DFT results

When a Sb_B center in zinc-blende BP (charge state 0, 1×10²⁰ defects per cm³) is calculated with PBEsol (partly with r2SCAN force constants) + T-matrix and Boltzmann transport (remark: the same calculation in r2SCAN missed its lab check; rough, as its electronic state depends on the k-points), the average phonon-defect scattering rate at 1.5 THz is 2.3 ns⁻¹, the average phonon-defect scattering rate at 2 THz is 200 ns⁻¹, the average phonon-defect scattering rate at 3 THz is 40 ns⁻¹, the average phonon-defect scattering rate at 4 THz is 26 ns⁻¹, the average phonon-defect scattering rate at 6 THz is 80 ns⁻¹ and the average phonon-defect scattering rate at 8 THz is 110 ns⁻¹. We ran optB88-vdW//rev-vdW-DF2 on Br loss from SiBr3I* to give SiBr2I* and Br* on the Si-terminated (10-11) facet of hexagonal-phase MoSi2 (remark: not checked against measurements; the surface itself rearranges) and found that its ΔEr (each adsorbed species calculated separately) is -1.24 eV. We ran r2SCAN-D4//ωB97X-D3(BJ) on gaseous FeS2⁻ (sextet, anion of: iron disulfide) (remark: the quartet is spin-contaminated, so the true gap may differ much) and found that its electronic energy gap (quartet minus sextet) is 0.42 eV. When a Zn atom (bonded to 4 O; 2.92 Å from the defect) at interstitial H (charge -1; as H on metal; nearest metals In at 1.8 Å, Zn at 2.3 Å, Zn at 2.7 Å, Zn at 2.9 Å and Zn at 3.0 Å) in In-Zn-O in the amorphous phase (In:Zn at. ratio 1:1) is calculated with HSE06 on r2SCAN geometries (remark: such values missed their lab check; a learned potential made the glass; usually not the lowest form at this charge; includes a lasting rearrangement of the glass), the C_Q (e²qQ/h) of ⁶⁷Zn is 25.9 MHz. We ran PBEsol on the (4 4 -1) surface plane of cubic RuAl (Pm-3m) (unreconstructed vicinal with (110) terraces, next-to-lowest-energy edge termination in PBEsol with chemical potentials halfway between their limits, least coordinated site 7-coordinate Ru, 0.5 Al missing per repeat compared with bulk and terraces) (remark: not checked against measurements) and found that its specific surface energy (chemical potentials midway between the pure elements' limits) is 3.00 J/m^2. We ran optB88-vdW//rev-vdW-DF2 on the reaction Si(CH3)2(OH)* → Si(CH3)(OH)* + CH3* on Ru(0001) (remark: not checked against measurements) and found that its ΔEr (each adsorbed species calculated separately) is -0.29 eV. When the step Rh(CH2CHCH2)3* + O* → Rh(CH2CHCH2)2* + CH2CHCH2O* on Rh(111) with a preadsorbed O coverage of 5.1 nm⁻² (1.57 nm² of surface per periodic cell) is calculated with rev-vdW-DF2 (remark: the barrier may be too high, as the path starts above the reactants' lowest state; the barrier may be too low, as DFT didn't follow the whole path; DFT didn't follow the whole path), the r(Rh···C) of the scissile bond in the transition structure is 2.21 Å, the carbon-oxygen distance in the activated complex (bond being formed) is 1.86 Å, the transition-state imaginary-mode wavenumber with immobile slab atoms, sign dropped is 409 cm⁻¹, the net charge on the adsorbate at the saddle point (Bader partitioning) is -0.12 e and the E_ZPE(TS) − E_ZPE(IS) is 0.01 eV. We ran HSE06 on the P_N–F_i pair in wurtzite GaN (lowest formation energy configuration for each q) (remark: not checked against measurements) and found that its trap level Et − Ev (+/-) is 1.50 eV, its rate of change with pressure of ET − EV for the (+1/-1) level is 1 meV/GPa and its linear pressure coefficient of E_CBM − ε(+1/-1) is 37 meV/GPa. When a Hf atom (in a molecule with no bond to the surface; bonded to 2 Cl and 10 C) of intact adsorbed HfCp2Cl2 on non-crystalline SiO2 carrying 4.1 OH per nm² of surface (surface coverage 0.69 nm⁻²) is calculated with PBEsol ΔSCF on r2SCAN+rVV10 geometries (remark: not checked against measurements; one small patch, and a learned potential made the glass; the surface is metastable, as it has a lower form; less sure for a transition metal in a compound), the core-level Hf 4f7/2 binding-energy shift (relative to Hf bonded to 2 Cl and 10 C in gaseous HfCp2Cl2) is -0.28 eV. When an N atom (bonded to 2 C and Hf) of intact adsorbed HfCp(NMe2)3 on Mo(110) surface with a 1/2 ML (2×1) oxygen overlayer in threefold sites (surface coverage 0.89 nm⁻²) is calculated with PBEsol ΔSCF on r2SCAN+rVV10 geometries (remark: its lab check passed, but had no case like this; at best metastable, as a reacted form is lower; the hole is probably overscreened in this small cell), the N 1s binding energy (referenced to the Fermi level, calibrated to one measured line) is 398.01 eV. We ran PBEsol on HSE06 geometries on Te on Si's site in diamond cubic Si (Fd-3m) (charge +1, spin 1/2, about Td symmetry, nucleus: Si with 4 Si at 2.35 to 2.36 Å, 3.64 Å from the atom with the most spin, mean of 12 alike) (remark: probably depends on the cell's size; sensitive to the k-mesh) and found that its spin-up minus spin-down electron count in the atom's Voronoi cell is 0.008 electrons. We ran DD-PBE0 on HSE06 geometries on a Co_Hf center in monoclinic HfO2 (charge -1, spin 2, about C1 symmetry, nucleus: Hf with 7 O at 2.04 to 2.26 Å, 3.81 Å from the atom with the most spin) (remark: hardly checked against measurements for such a metal; the isotropic part lacks core polarization) and found that its isotropic hyperfine coupling constant of ¹⁷⁷Hf is 6.34 MHz and its ¹⁷⁷Hf anisotropic hyperfine parameter b (A∥ = a + 2b) is 0.54 MHz. When gaseous ReCl5⁺ (doublet, cation of: rhenium pentachloride) is calculated with ωB97X-D3(BJ), the zero point energy (ZPE) is 0.206 eV, the ω_min (harmonic) is 17 cm⁻¹ and the highest harmonic vibrational frequency is 510 cm⁻¹. We ran transition-state theory on r2SCAN+rVV10 on the reaction Mo(NMe2)4 → MoC8H24N4* (in which the surface's N-Si bond parts; Mo(NMe2)4 = tetrakis(dimethylamido)molybdenum) on amorphous Si3N4 with 4.3×10¹⁴ cm⁻² NH2 and 4.3×10¹⁴ cm⁻² NH (in-plane cell area 1.16 nm², pressure of the gas 10 Pa) (remark: this method missed its lab check on sticking probabilities; a structure isn't fully relaxed; its edge-sharing tetrahedra may be unusually reactive; one patch of a glass that a learned potential made; other bonds change too; the adsorbed and transition states count from slightly different forms of the surface; the slab has a lower form; with estimated vibrations) and found that its lg(r_net / s⁻¹) per site, competing pathways excluded, T = 150 °C is -10.6, its lg(r_net / s⁻¹) per site, competing pathways excluded, T = 250 °C is -9.1, its lg(r_net / s⁻¹) per site, competing pathways excluded, T = 350 °C is -8.1 and its lg(r_net / s⁻¹) per site, competing pathways excluded, T = 450 °C is -7.4. When the reaction 3 MoO2Br2(g) + 10 SiCl4(g) + 20 H2(g) → Mo3Si(s) + 3 SiBr2(g) + 6 SiO(g) + 40 HCl(g) is calculated with rev-vdW-DF2 (remark: this method missed its lab check, putting depositions too far uphill), the reaction energy (electronic) is 39.20 eV, the free energy of reaction, ΔGr, at 200 °C and a partial pressure of 1 bar for each gas is 26.16 eV, the free energy of reaction, ΔGr, at 300 °C and a partial pressure of 1 bar for each gas is 23.49 eV and the free energy of reaction, ΔGr, at 400 °C and a partial pressure of 1 bar for each gas is 20.86 eV. We ran rev-vdW-DF2 with HSE06 band edges on a Bi_Zn center in rhombohedral ZnInGaO4 (R3m) (atoms exchanged with reservoirs of the pure elements) (remark: not checked against measurements) and found that its energy of defect formation with the Fermi level at the gap centre is 1.03 eV and its favored charge state for the Fermi level at the gap center is 1 e. When an O atom (bonded to 4 In; 3.74 Å from the defect) at interstitial H (charge -1; as a hydroxyl; nearest metals In at 2.6 Å, In at 2.7 Å, In at 3.0 Å, In at 3.1 Å and In at 3.2 Å) in a-In2O3 is calculated with r2SCAN (remark: not checked against measurements; a learned potential made the glass; it may ionize in a larger cell; metals trap two of the electrons, and in HSE06 such forms are almost never as stable as charge +1; includes a lasting rearrangement of the glass; without the cell's charged background, about 0.2 eV higher per unit of positive charge; with the core hole its sign may differ), the initial-state chemical shift of the O 1s binding energy from its mean in the defect-free film is -0.04 eV and the initial-state O 1s core-level binding energy shift relative to the same atom in the defect-free structure is -0.27 eV. We ran r2SCAN+rVV10 on the etch step *NbBr + *Br → NbBr2(g) (the Nb is an adatom, and takes Br from the terrace) on Br-covered Nb(110) (0.8 Br atoms per nm² on the terrace) (simulation cell with a 1.23 nm² cross-section parallel to the surface) and found that its Bader charge of the reacting Br atom in the activated complex is -0.69 e. When gaseous RuBr4 (name: ruthenium tetrabromide) is calculated with binary-encounter-Bethe (BEB) theory on Hartree-Fock orbitals with an ωB97M-V threshold (remark: not checked against measurements; Hartree-Fock's electronic state may differ from DFT's), the peak electron-impact total ionization cross section (TICS) is 19.5 Å² and the electron ionization (EI) cross-section peak energy is 66 eV. When bis(ethylcyclopentadienyl)ruthenium adsorbed on a full inhibitor layer of butanal (bound by butanal + H* → C4H9O*; 3.0 per nm²), less one molecule per cell, on hydroxylated m-ZrO2(-111) with 4.5 bridging OH/nm² (in-plane cell area 1.33 nm², pressure of the gas 10 Pa) is calculated with transition-state theory on ωB97M-V//r2SCAN+rVV10 (remark: not checked against measurements; with estimated vibrations), the common logarithm of the fraction of sites occupied by the intact molecule at equilibrium at 250 °C, disregarding reactions is -2.5. We ran RPBE on r2SCAN geometries on a Cu_i center in trigonal Ta2N (P-31m) (remark: not checked against measurements) and found that its dissolution energy of Cu, referenced to bulk Cu is 4.39 eV. When a Si vacancy with added 2 H near the interface of SiO2 on Si(001) (model 3) (3.4 Å into the Si from interface 1) is calculated with HSE06 (remark: one site in one model; includes a wider rearrangement of the stack; not checked against measurements), the total detachment energy of 2 H to free atoms at unchanged charge state -1 is 5.74 eV, the total detachment energy of 2 H to free atoms at unchanged charge state -2 is 5.77 eV and the binding energy (positive if bound) relative to 2 free H atoms (Fermi level at the CBM of Si) is 5.74 eV. When the reaction HfCp(NMe2)3 → C11H22HfN3* + H* (by C-H scission; HfCp(NMe2)3 = (cyclopentadienyl)tris(dimethylamido)hafnium) at a full inhibitor layer of 1,3-dimethylimidazol-2-ylidene (bound by IMe → C5H7N2* + ½ H2; 3.4 per nm²), less one molecule per cell, on bare (110) face of tungsten (in-plane cell area 1.48 nm², pressure of the gas 10 Pa) is calculated with transition-state theory on rev-vdW-DF2//r2SCAN+rVV10 (remark: not checked against measurements; its electronic state is in doubt; with estimated vibrations), the activation energy for reaction out of the adsorbed state from the Arrhenius equation at 250 °C is 0.22 eV and the log10[k(250 °C)/s⁻¹] for the adsorbed precursor state reacting is 6.1. We ran PBEsol on a coherent epitaxial Ti film on W(110) (remark: the same calculation in r2SCAN+rVV10 missed its lab check on wetting) and found that its wetting energy per atom for monolayer 1 (relative to unstrained bulk metal, negative if wetting is favorable) is -0.71 eV, its ΔE per atom for adding monolayer 2 from unstrained bulk metal is 0.07 eV, its ΔE per atom for adding monolayer 3 from unstrained bulk metal is 0.06 eV, its areal energy cost of depositing the first monolayer from the bulk metal (negative if favorable) is -1.62 J/m^2, its average energy per atom to desorb the whole first monolayer as free atoms is 6.54 eV and its burial energy per atom of the first monolayer, below the substrate's top layer is 0.43 eV. We ran PBEsol on r2SCAN+rVV10 geometries on a (110) superlattice of perovskite SrTiO3 and BaTiO3 (1 and 1 cation planes in turn, stress-free, space group Pm, pseudocubic axes a ≤ b) (remark: not checked against measurements) and found that its mean Born effective charge Z*aa of Ti is 6.54 e, its ⟨Z*bb⟩ of Ti is 6.54 e, its average Born effective charge of Ti along the c axis is 6.96 e, its mean Born effective charge Z*aa of O is -3.07 e, its ⟨Z*bb⟩ of O is -3.07 e and its average Born effective charge of O along the c axis is -3.21 e. We ran HSE06 on interstitial H in amorphous Ga-Zn oxide (Ga:Zn = 1:2) (remark: a learned potential made the glass; not checked against measurements) and found that its site-to-site standard deviation of the minimum single-hop proton migration barrier to another O, q = +1 is 0.21 eV. We ran r2SCAN with HSE06 band edges on an Er_Si center in tetragonal ordered Ge0.25Si0.75 (P-4m2) (chemically ordered alloy, 2g lattice site, coordination shell of 2 Si and 2 Ge with mean radius 2.38 Å) (remark: a further charge may be stable; this method missed its lab check) and found that its maximum stable charge state, q_max is 1 e and its minimum stable charge state is -1 e. We ran PBE0-D3(BJ) on the gas-phase reaction Zr(OH)(OMe)3 → Zr(OH)(OMe)2 + OMe and found that its Zr-O bond length to the leaving ligand in the reactant is 1.923 Å, its summed Wiberg-Mayer bond order to the departing ligand is 0.95, its relaxed force constant of the cleaved bond, before cleavage is 380 N/m, its net Bader charge on the leaving group in the reactant is -0.66 e and its electronic dissociation energy to unrelaxed fragments is 494 kJ mol⁻¹. We ran r2SCAN+rVV10 on the polar o-phase of Hf0.5Zr0.5O2 (Pca2₁) (biaxially strained (+1%) (101) film, one Hf16Zr16O64 special quasi-random supercell, monodomain state, direction 1 the long axis and direction 3 the polar axis, with P measured from fluorite) (remark: not checked against measurements) and found that its piezoelectric modulus d33,f of a laterally clamped film along the surface normal is -3.11 pm/V. When a Cr_Si center in 4H-SiC (P6_3mc) (lowest formation energy configuration for each q) is calculated with HSE06 (remark: its two charges lie on unlike sites or axes; not checked against measurements), the CTL (+1/0) referenced to the valence band edge, cell volume changed hydrostatically by -1.5% is 0.089 eV, the CTL (+1/0) referenced to the valence band edge, cell volume changed hydrostatically by +1.5% is 0.008 eV, the (+1/0) charge transition level above the VBM at -2% biaxial strain in the (001) plane is 0.083 eV and the Fermi level above EV at which the stable charge state changes between +1 and 0, for the lowest-energy defect orientation at -1% strain under uniaxial stress along [100] is 0.011 eV. When the gas-phase ion-pair formation e⁻ + TaMe3 → TaMe2⁺ + CH3⁻ + e⁻ is calculated with r2SCAN-D4//ωB97X-D3(BJ) (remark: not checked against measurements; a ground state's spin is unsure), the thermochemical onset at 0 K is 9.62 eV. When gaseous As(OEt)2⁻ (singlet, anion of: diethoxoarsenic) is calculated with ωB97X-D3(BJ), the zero point energy (ZPE) is 3.816 eV.